amorphous InGaZnO4 (cooled at 3 K/ps), H atom (neighbours Zn at 1.74 Å (which has 4 O), In at 2.45 Å (5 O); nearest O at 2.28 and 2.50 Å) with the most spin in its sphere at interstitial H (charge 0; as H on metal; nearest metals Zn at 1.7 Å, In at 2.4 Å, Ga at 2.5 Å, Ga at 2.6 Å and In at 3.0 Å) by LAK on r2SCAN geometries (remark: a learned potential made the glass; this form is never the stable one in HSE06) → A_iso(¹H) 956 MHz, smallest-magnitude principal value of the ¹H hyperfine tensor 955 MHz, intermediate-magnitude principal value of the ¹H hyperfine tensor 956 MHz, ¹H HFCC (largest-magnitude principal component) 959 MHz
amorphous 1:1:2 indium-gallium-zinc oxide, H atom (neighbours Ga at 1.61 Å (which has 3 O), Ga at 1.79 Å (4 O); nearest O at 2.48 and 2.49 Å) at an O vacancy holding one H (charge 0; as H on metal; the missing O was bonded to 2 Ga and 1 Zn; nearest metals In at 1.9 Å, Zn at 2.2 Å, Ga at 2.7 Å, In at 3.0 Å and Ga at 3.1 Å) by HSE06 on r2SCAN geometries (remark: not checked against measurements; a learned potential made the glass; it may ionize in a larger cell; this form is never the stable one in HSE06) → A_iso(¹H) 3.4 MHz, smallest-magnitude principal value of the ¹H hyperfine tensor 2.3 MHz, intermediate-magnitude principal value of the ¹H hyperfine tensor 2.4 MHz, ¹H HFCC (largest-magnitude principal component) 5.5 MHz
amorphous 4:2:3 indium-gallium-zinc oxide, H atom (neighbours Zn at 1.78 Å (which has 4 O); nearest O at 2.09 and 2.16 Å) with the most spin in its sphere at interstitial H (charge 0; as H on metal; nearest metals Zn at 1.8 Å, Ga at 2.6 Å, Zn at 2.8 Å, In at 2.8 Å and In at 3.1 Å) by LAK on r2SCAN geometries (remark: a learned potential made the glass; the structure isn't a minimum in HSE06; this form is never the stable one in HSE06) → A_iso(¹H) 1002 MHz, smallest-magnitude principal value of the ¹H hyperfine tensor 999 MHz, intermediate-magnitude principal value of the ¹H hyperfine tensor 1003 MHz, ¹H HFCC (largest-magnitude principal component) 1005 MHz
a-GaZnO (Ga:Zn = 5:1), H atom (neighbours Ga at 1.68 Å (which has 4 O), Ga at 1.86 Å (3 O); nearest O at 2.48 and 2.60 Å) at an O vacancy holding one H (charge 0; as H on metal; the missing O was bonded to 3 Ga; nearest metals Ga at 1.5 Å, Ga at 1.8 Å, Ga at 2.1 Å, Ga at 3.2 Å and Ga at 3.7 Å) by DFT-r2SCAN (remark: not checked against measurements; a learned potential made the glass; this form is never the stable one in HSE06) → A_iso(¹H) 207 MHz, smallest-magnitude principal value of the ¹H hyperfine tensor 200 MHz, intermediate-magnitude principal value of the ¹H hyperfine tensor 204 MHz, ¹H HFCC (largest-magnitude principal component) 219 MHz
amorphous 2:3:1 indium-gallium-zinc oxide, H atom (neighbours In at 1.98 Å (which has 5 O), In at 2.00 Å (5 O); nearest O at 2.46 and 2.60 Å) at an O vacancy holding one H (charge 0; as H on metal; the missing O was bonded to 1 In and 2 Ga; nearest metals Ga at 1.8 Å, Ga at 1.9 Å, In at 2.2 Å, Ga at 3.5 Å and Ga at 3.8 Å) by HSE06 on r2SCAN geometries (remark: not checked against measurements; a learned potential made the glass; this form is never the stable one in HSE06) → A_iso(¹H) 64.4 MHz, smallest-magnitude principal value of the ¹H hyperfine tensor 60.4 MHz, intermediate-magnitude principal value of the ¹H hyperfine tensor 61.1 MHz, ¹H HFCC (largest-magnitude principal component) 71.8 MHz
amorphous 1:3:2 indium-gallium-zinc oxide, H atom (nearest O at 0.990 and 2.41 Å; its O has Ga at 1.96 Å (which has 5 O), In at 2.18 Å (6 O), Zn at 2.29 Å (5 O)) at an O vacancy holding two H (charge +1; as one H on metal and a hydroxyl; the missing O was bonded to 2 Ga and 2 Zn; nearest metals Zn at 1.7 Å, Ga at 1.9 Å, Ga at 2.3 Å, Zn at 2.5 Å and Ga at 3.4 Å) by HSE06 on r2SCAN geometries (remark: not checked against measurements; a learned potential made the glass; it may ionize in a larger cell; this form is never the stable one in HSE06) → A_iso(¹H) -22.1 MHz, smallest-magnitude principal value of the ¹H hyperfine tensor 24.6 MHz, intermediate-magnitude principal value of the ¹H hyperfine tensor -42.9 MHz, ¹H HFCC (largest-magnitude principal component) -48.0 MHz
amorphous 1:3:6 indium-gallium-zinc oxide, H atom (neighbours Zn at 1.70 Å (which has 4 O), In at 2.30 Å (4 O); nearest O at 2.31 and 2.46 Å) at interstitial H (charge 0; as H on metal; nearest metals Zn at 1.7 Å, In at 2.3 Å, Zn at 2.5 Å, Ga at 2.6 Å and Ga at 3.2 Å) by DFT-r2SCAN (remark: a learned potential made the glass; the structure isn't a minimum in HSE06; this form is never the stable one in HSE06) → A_iso(¹H) 809 MHz, smallest-magnitude principal value of the ¹H hyperfine tensor 808 MHz, intermediate-magnitude principal value of the ¹H hyperfine tensor 809 MHz, ¹H HFCC (largest-magnitude principal component) 811 MHz
amorphous In-Zn oxide (In:Zn = 1:3), H atom (neighbours Zn at 1.76 Å (which has 4 O), Zn at 1.80 Å (4 O); nearest O at 2.29 and 2.41 Å) with the most spin in its sphere at interstitial H (charge 0; as H on metal; nearest metals Zn at 1.8 Å, Zn at 1.8 Å, Zn at 2.4 Å, Zn at 3.0 Å and Zn at 3.1 Å) by LAK on r2SCAN geometries (remark: a learned potential made the glass; the structure isn't a minimum in HSE06; this form is never the stable one in HSE06) → A_iso(¹H) 669 MHz, smallest-magnitude principal value of the ¹H hyperfine tensor 666 MHz, intermediate-magnitude principal value of the ¹H hyperfine tensor 668 MHz, ¹H HFCC (largest-magnitude principal component) 672 MHz